{"compound": "AlF adsorbate on NiAl(100), Al-terminated", "method": "detailed balance with unit sticking on rev-vdW-DF2", "remark": "this method missed its lab check on binding energies", "log10 of the desorption rate constant in s⁻¹ (200 °C)": -9.4, "log10 of the desorption rate constant in s⁻¹ (300 °C)": -5.1, "log10 of the desorption rate constant in s⁻¹ (400 °C)": -2.0}
{"compound": "AlI3 adsorbed on Al/Cu-terminated η2-CuAl(001) (axes b < c < a)", "method": "detailed balance with unit sticking on rev-vdW-DF2", "remark": "this method missed its lab check on binding energies", "log10 of the desorption rate constant in s⁻¹ (200 °C)": -8.8, "log10 of the desorption rate constant in s⁻¹ (300 °C)": -4.3, "log10 of the desorption rate constant in s⁻¹ (400 °C)": -1.2}
{"compound": "Al(CH₂CHCH₂)I₂ adsorbate on Ni₂Al₃(101̄1), Al-terminated", "method": "detailed balance with unit sticking on r2SCAN+rVV10//rev-vdW-DF2", "remark": "the same calculation in rev-vdW-DF2 missed its lab check on binding energies", "log10 of the desorption rate constant in s⁻¹ (200 °C)": -16.1, "log10 of the desorption rate constant in s⁻¹ (300 °C)": -9.9, "log10 of the desorption rate constant in s⁻¹ (400 °C)": -5.6}
{"compound": "Al(C2H5)2Cp adsorbed on Al/Ru-terminated RuAl(110)", "method": "detailed balance with unit sticking on r2SCAN+rVV10//rev-vdW-DF2", "remark": "the same calculation in rev-vdW-DF2 missed its lab check on binding energies; an adsorbate's ring lies on the surface, and has nearly left its metal; the slab's lower magnetic state isn't used", "log10 of the desorption rate constant in s⁻¹ (200 °C)": -17.7, "log10 of the desorption rate constant in s⁻¹ (300 °C)": -10.9, "log10 of the desorption rate constant in s⁻¹ (400 °C)": -6.2}
{"compound": "CHCCHCO adsorbed on Rh(100)", "method": "detailed balance with unit sticking on r2SCAN+rVV10//rev-vdW-DF2", "remark": "the same calculation in rev-vdW-DF2 missed its lab check on binding energies", "log10 of the desorption rate constant in s⁻¹ (200 °C)": -33.9, "log10 of the desorption rate constant in s⁻¹ (300 °C)": -24.6, "log10 of the desorption rate constant in s⁻¹ (400 °C)": -18.1}
{"compound": "Al(N(CH₃)₂)2(Me-amd) on Al/Ir-terminated IrAl(110)", "system": "Me-amd: N,N'-dimethylacetamidinate", "method": "detailed balance with unit sticking on r2SCAN+rVV10//rev-vdW-DF2", "remark": "the same calculation in rev-vdW-DF2 missed its lab check on binding energies", "log10 of the desorption rate constant in s⁻¹ (400 °C)": 0.6}
{"compound": "AlHBr₂ on aluminum-terminated D0₂₃-structured ZrAl₃(110)", "method": "detailed balance with unit sticking on RPBE//rev-vdW-DF2", "remark": "the same calculation in rev-vdW-DF2 missed its lab check on binding energies", "log10 of the desorption rate constant in s⁻¹ (200 °C)": 0.6, "log10 of the desorption rate constant in s⁻¹ (300 °C)": 3.4, "log10 of the desorption rate constant in s⁻¹ (400 °C)": 5.4}
{"compound": "MoO₂Br on the Mo/Si-terminated (110) surface of tetragonal MoSi₂", "method": "detailed balance with unit sticking on r2SCAN+rVV10//rev-vdW-DF2", "remark": "the same calculation in rev-vdW-DF2 missed its lab check on binding energies", "log10 of the desorption rate constant in s⁻¹ (200 °C)": -30.9, "log10 of the desorption rate constant in s⁻¹ (300 °C)": -22.3, "log10 of the desorption rate constant in s⁻¹ (400 °C)": -16.3}